When ScGeS in No. 129 is calculated with rev-vdW-DF2+U+SOC, the near-Fermi-level density of states (DOS, window half-width ≈ 0.2 eV) is 0.330 states/eV per atom.
When Ba<sub>2</sub>PdCuP<sub>2</sub> in No. 187 is calculated with HISS, the computed bandgap is 0.00 eV.
When molybdenum(III) bromide in No. 12 is calculated with LC-ωPBE, the max. atomic spin moment m<sub>s</sub> is 2.464 μB.
When TiRuAl<sub>2</sub> in No. 216 (at 12 GPa) is calculated with B1WC, the lowest zone-center optical phonon frequency (negative if imaginary) is 230.5 cm-1.
We ran LDA on MgSc<sub>2</sub>B<sub>6</sub> in No. 191 and found that its near-Fermi-level density of states (DOS, window half-width ≈ 0.2 eV) is 0.237 states/eV per atom.
We ran r2SCAN+D3(BJ)-ATM on Ag<sub>2</sub>LiRhH<sub>6</sub> in No. 225 and found that its electron band mass is 0.81 mₑ.
We ran PET-OMAD-S (machine-learned potential) on ZrTa2Nb2 in C2/m (remark: without LO-TO splitting) and found that its highest phonon wavenumber at q = 0 (without LO–TO splitting) is 159 cm-1.
We ran PBEsol on Zr<sub>5</sub>MoN<sub>6</sub> in No. 187 and found that its atomic volume is 11.4 Å^3/atom.
We ran GW (G0W0 from HSE06) on In<sub>2</sub>GaN<sub>3</sub> in No. 164 (-0.75% uniaxial strain along [0001]) and found that its computed lowest direct bandgap is 1.809 eV.
We ran PBEsol on SrMg2Zn2 in I4/mmm and found that its atomic volume is 23.4 Å^3/atom.
When titanium(II) oxide in No. 189 (-1.6% biaxial strain in the (10-10) plane) is calculated with HSE06 (remark: without LO-TO splitting), the highest phonon wavenumber at q = 0 (without LO–TO splitting) is 618 cm-1.
We ran HSE06 on SrLa<sub>2</sub>InN in No. 123 and found that its computed bandgap is 0.00 eV.
We ran LDA on WIr<sub>3</sub> in No. 221 and found that its near-Fermi-level density of states (DOS, window half-width ≈ 0.2 eV) is 0.680 states/eV per atom and its average Fermi velocity is 4.775 10⁵ m/s.
When NbGa in Cmcm is calculated with PET-OMat-S (machine-learned potential), the Hill shear modulus is 67.58 GPa, the isotropic Young's modulus in the Voigt–Reuss–Hill (VRH) scheme is 175.8 GPa, the polycrystalline Poisson's ratio ν (Hill average) is 0.301, the speed of sound (longitudinal, polycrystalline) is 5.440 km s⁻¹, the isotropic aggregate V<sub>S</sub> is 2.902 km s⁻¹ and the Debye characteristic temperature from elastic data is 376.7 K.
When Zr<sub>3</sub>Pd in No. 223 is calculated with mBEEF, the enthalpy of formation is -0.38 eV atom⁻¹.
We ran r²SCAN on Ba<sub>2</sub>LaBiO<sub>6</sub> in No. 225 and found that its computed bandgap is 2.93 eV. In experiments on Ba2LaBiO6 (phase not stated), the optical gap is 1.77 eV (powder, square-root (indirect-type) extrapolation, diffuse reflectance).
When CsLiMgTe<sub>2</sub> in No. 119 is calculated with PBEsol, the atomic volume is 32.5 Å^3/atom.
When Cs2KOI in P4/mmm is calculated with LDA, the isotropic aggregate V<sub>S</sub> is 1.718 km s⁻¹ and the Debye characteristic temperature from elastic data is 176.7 K.
We ran PBEsol on chalcopyrite cadmium germanium diarsenide in No. 122 (at 2 GPa) and found that its atomic volume is 24.3 Å^3/atom.
We ran vdW-DF on YSc2InN4 in I4/mmm (remark: doubtful: it includes the strain energy of another functional's geometry) and found that its enthalpy of formation is -1.48 eV atom⁻¹.
We ran r²SCAN on BaScO3 in Pm-3m and found that its electrical resistivity at 300 K is 44.2 μΩ·cm.
We ran PBEsol on Ba2ZnH6 in P-3m1 (-1.2% biaxial strain in the (0001) plane) and found that its computed bandgap is 1.35 eV.
When Mg2ZnCd3Se2Te4 in C2 is calculated with r²SCAN, the mean electronic dielectric constant ε<sub>∞</sub> is 6.338 and the long-wavelength refractive index n<sub>∞</sub> averaged over polarisation directions is 2.518.
When Ag<sub>4</sub>I<sub>3</sub>Cl in No. 221 is calculated with PBEsol, the Hill shear modulus is 12.95 GPa, the isotropic Young's modulus in the Voigt–Reuss–Hill (VRH) scheme is 35.70 GPa, the ω<sub>max</sub>(Γ) of the simulation cell is 124.5 cm-1, the polycrystalline Poisson's ratio ν (Hill average) is 0.378, the speed of sound (longitudinal, polycrystalline) is 3.082 km s⁻¹ and the isotropic aggregate V<sub>S</sub> is 1.366 km s⁻¹.